First-principles data

[PBEsol on HSE06 geometries] diamond cubic Si (space group Fd-3m), As on Si's site next to a vacancy of Si, charge 0, spin 1/2, about Cs symmetry, nucleus: Si with 4 Si at 2.36 Å, 5.92 Å from the atom with the most spin, mean of 2 alike (remark: the isotropic part lacks core polarization): isotropic HFCC of ²⁹Si = -13.1 MHz, anisotropic part b of the silicon-29 hyperfine interaction (where A∥ = a + 2b) = -1.91 MHz